C$_{2}$H$_{2}$Cl$_{2}$Cu$_{2}$N$_{3}$ (space group Pnna)
functional: r2SCAN+rVV10
ΔE$_{f}$: -0.2 eV atom⁻¹

MnPtAuZn (space group P4mm)
functional: DFT (r2SCAN)
ΔE$_{f}$: -0.5 eV atom⁻¹